Calculations on an O atom (bonded to 1 In and 3 Zn; 3.44 Å from the defect) at interstitial H (charge +1; as a hydroxyl; nearest metals Zn at 2.2 Å, Zn at 2.4 Å, In at 2.5 Å, Ga at 2.7 Å and Ga at 2.8 Å) in amorphous InGaZnO4 with LAK on r2SCAN geometries (remark: such values missed their lab check; a learned potential made the glass) yield a ¹⁷O C_Q of 2.31 MHz.